First-principles data

[r2SCAN] Ge₃Ti₅ (P6₃/mcm, No. 193): width of the spectral range with hyperbolic behavior = 0.00 eV, CIELAB chroma = 7, color coordinate L* = 78, redness (a*) = 1, b* = 7, lowest plasma energy ħω_p over all polarisations = 2.08 eV
[r2SCAN+rVV10] In₃Se₄ (P-3m1, No. 164): width of the spectral range with hyperbolic behavior = 0.00 eV, CIELAB chroma = 10, color coordinate L* = 54, redness (a*) = -2, b* = -10, lowest plasma energy ħω_p over all polarisations = 1.63 eV